Calculated properties

Hg4SeSPo2 (space group I-4) by PET-MAD-S 1.6+D3(BJ) (machine-learned potential) → compression modulus 45 GPa
monoclinic Ba2BiTaO6, biaxial ε∥ = +1%, (100) plane by PET-OMat-S (machine-learned potential) → strain energy 2.560 meV per atom, half-trace of the in-plane stress tensor (compression negative) 2.482 GPa